At the r²SCAN level, Heᵢ in rhombohedral Zr₇LaNaO₁₆ [R3, No. 146] shows a change in total magnetization of the cell upon insertion of one He atom of 0.00 μB. According to r²SCAN, Heᵢ in anatase-type zirconia has a change in total magnetization of the cell upon insertion of one He atom of 0.00 μB. According to r²SCAN, Heᵢ in monoclinic hafnium pyroarsenate [C2, No. 5] has a change in total magnetization of the cell upon insertion of one He atom of 0.00 μB. According to r²SCAN, interstitial He in Ti6IrPt6Ge2As5 [P1] has a change in total magnetization of the cell upon insertion of one He atom of 0.00 μB. At the r²SCAN level, Heᵢ in orthorhombic Sc₃SiC [Cmcm, No. 63] shows a change in total magnetization of the cell upon insertion of one He atom of -1.18 μB. At the r²SCAN level, Heᵢ in hexagonal GaPt₂Y [P6₃/mmc, No. 194] shows a change in total magnetization of the cell upon insertion of one He atom of 0.00 μB. According to r²SCAN, Heᵢ in triclinic zirconium pyroarsenate [P-1, No. 2] has a change in total magnetization of the cell upon insertion of one He atom of 0.00 μB. At the r²SCAN level, Heᵢ in rhombohedral Ag₂Lu₅Na₃O₁₀ [R-3m, No. 166] shows a change in total magnetization of the cell upon insertion of one He atom of 0.00 μB. At the r²SCAN level, Heᵢ in hexagonal CuAgLu₂O₄ [P-6m2, No. 187] shows a change in total magnetization of the cell upon insertion of one He atom of 0.00 μB. According to r²SCAN, interstitial He in Rh3GaTe [P4/nmm] has a change in total magnetization of the cell upon insertion of one He atom of 0.00 μB. According to r²SCAN, Heᵢ in triclinic Pd₅Ca₂O₁₂ [P-1, No. 2] has a change in total magnetization of the cell upon insertion of one He atom of 0.00 μB. According to r²SCAN, interstitial He in Ta3Ru2P2 [P4/mmm] has a change in total magnetization of the cell upon insertion of one He atom of -0.67 μB.